Computed values

orthorhombic Au₈Zn₂Al₃ [Cmmm] was studied in r2SCAN, where its average imaginary part of the interband relative permittivity (800–2500 nm) equals 58.
monoclinic SrCd(SeO₃)₂ [P2₁/c] was studied in r2SCAN, where its m_e* equals 2.60 m_e.
Ca3RhO6 [R-3] was studied in r2SCAN, where its atomic volume equals 13.7 A^3/atom.
Within r²SCAN+rVV10, K2BaPaTe4 [P2/m] is found to have a V_zz at the Ba nucleus of 4.56 ×10²¹ V/m², a η of the EFG at Ba of 0.93, an abs(C_Q) for Ba of 26.0 MHz and a position of the highest-frequency peak in the barium NQR spectrum of 14.8 MHz.
RbLi6TaO6 [R-3m] was studied in r2SCAN, where its calculated direct gap E_g^dir equals 5.21 eV and its calculated band gap including spin-orbit coupling equals 4.90 eV.
Within r2SCAN, tetragonal Ca₂Cu₃AuGe₄ [P4̄m2] is found to have an interband imaginary permittivity ε″ at 0.5 eV of 43, an interband imaginary permittivity ε″ at 0.75 eV of 38, an interband imaginary permittivity ε″ at 1 eV of 23, an interband imaginary permittivity ε″ at 1.25 eV of 27, an interband imaginary permittivity ε″ at 1.5 eV of 20 and an interband imaginary permittivity ε″ at 2 eV of 7.8.
Within r2SCAN, orthorhombic Ca₂LaPdPt₂Sn₃ [Amm2] is found to have an atomic volume of 22.8 A^3/atom.
Within r2SCAN, cubic PrCr₂Al₂₀ [Fd3̄m] is found to have a Pr 5d electron count per atom (filled states) of 2.8, an E_F-referenced center of mass of the occupied Pr 5d partial DOS of -3.07 eV, a Cr 3d electron count per atom (filled states) of 5.6, an E_F-referenced center of mass of the occupied Cr 3d partial DOS of -2.26 eV, an Al 3p electron count per atom (filled states) of 2.1 and an E_F-referenced center of mass of the occupied Al 3p partial DOS of -4.36 eV.
Within r2SCAN, Y2FeNi3P4 [P-4m2] is found to have a PDOS(E_F) of yttrium 4d orbitals per eV per atom of Y of 0.53, a PDOS(E_F) of iron 3d orbitals per eV per atom of Fe of 1.33, a PDOS(E_F) of nickel 3d orbitals per eV per atom of Ni of 0.34 and a PDOS(E_F) of phosphorus 3p orbitals per eV per atom of P of 0.19.
orthorhombic FeCo₅Ga₆ [Immm] was studied in r2SCAN, where its atomic volume equals 11.8 A^3/atom.
Within r2SCAN, BiAlO3 [R-3c] is found to have a ΔE(VB1–VB2) of 0.18 eV.
trigonal NaZnGaF₆ [P3̄1c] was studied in r2SCAN, where its m_e* equals 0.57 m_e.